compound	space group	system	theory	remark	result
ZnMnGa4S8	P-4	temperature: 300, mass of: Ga, mass: 27.0	Boltzmann equation in r²SCAN+rVV10, with Ga's mass set to 27	without scattering by spins	κL along b at 300 K (r2SCAN, phonon BTE, modified mass for one element) 10.07 W/m-K; c-axis lattice thermal conductivity at 300 K from the Boltzmann transport equation in r2SCAN with the atomic mass of one element altered 11.35 W/m-K
CrSc3O6	R-3	temperature: 300, mass of: Cr, mass: 192.2	Boltzmann equation in r²SCAN, with Cr's mass set to 192.2	without scattering by spins	κL along b at 300 K (r2SCAN, phonon BTE, modified mass for one element) 14.95 W/m-K; c-axis lattice thermal conductivity at 300 K from the Boltzmann transport equation in r2SCAN with the atomic mass of one element altered 13.90 W/m-K
Pt2Ho5Te2	Cmcm	temperature: 300, mass of: Ho, mass: 16.0	Boltzmann equation in r²SCAN, with Ho's mass set to 16	without scattering by electrons; metallic, and in good metals electrons carry most of the heat; the lattice part leaves out scattering by electrons, so may be too high	κL along b at 300 K (r2SCAN, phonon BTE, modified mass for one element) 2.02 W/m-K; c-axis lattice thermal conductivity at 300 K from the Boltzmann transport equation in r2SCAN with the atomic mass of one element altered 1.75 W/m-K
LiMnHfSe4	Imma	temperature: 300, mass of: Hf, mass: 54.9	Boltzmann equation in r²SCAN, with Hf's mass set to 54.9	without scattering by spins	κL along b at 300 K (r2SCAN, phonon BTE, modified mass for one element) 3.13 W/m-K; c-axis lattice thermal conductivity at 300 K from the Boltzmann transport equation in r2SCAN with the atomic mass of one element altered 1.45 W/m-K
Sc2GeS	I41/amd	temperature: 300, mass of: S, mass: 16.0	Boltzmann equation in r²SCAN, with S's mass set to 16	without scattering by electrons; metallic, and in good metals electrons carry most of the heat; the lattice part leaves out scattering by electrons, so may be too high	κL along b at 300 K (r2SCAN, phonon BTE, modified mass for one element) 22.19 W/m-K; c-axis lattice thermal conductivity at 300 K from the Boltzmann transport equation in r2SCAN with the atomic mass of one element altered 14.65 W/m-K
InGd3O6	R-3	temperature: 300, mass of: Gd, mass: 88.9	Boltzmann equation in r²SCAN, with Gd's mass set to 88.9	without scattering by spins	κL along b at 300 K (r2SCAN, phonon BTE, modified mass for one element) 11.10 W/m-K; c-axis lattice thermal conductivity at 300 K from the Boltzmann transport equation in r2SCAN with the atomic mass of one element altered 10.01 W/m-K
Pt2Gd7Te2	Imm2	temperature: 300, mass of: Pt, mass: 12.0	Boltzmann equation in r²SCAN, with Pt's mass set to 12	without scattering by electrons or spins; metallic, and in good metals electrons carry most of the heat; the lattice part leaves out scattering by electrons, so may be too high	κL along b at 300 K (r2SCAN, phonon BTE, modified mass for one element) 1.21 W/m-K; c-axis lattice thermal conductivity at 300 K from the Boltzmann transport equation in r2SCAN with the atomic mass of one element altered 1.18 W/m-K
Ba4Se3Br	I4/mmm	temperature: 300, grain: 20, mass of: Br, mass: 127.6	Boltzmann equation in r²SCAN+rVV10, with Br's mass set to 127.6	without scattering by electrons; metallic, and in good metals electrons carry most of the heat; the lattice part leaves out scattering by electrons, so may be too high	κL along b at 300 K (r2SCAN, phonon BTE, modified mass for one element) 9.42 W/m-K; c-axis lattice thermal conductivity at 300 K from the Boltzmann transport equation in r2SCAN with the atomic mass of one element altered 7.48 W/m-K; average lattice thermal conductivity at 300 K for a grain size of 20 nm (BTE, r2SCAN, atomic mass of one element modified) 2.87 W/m-K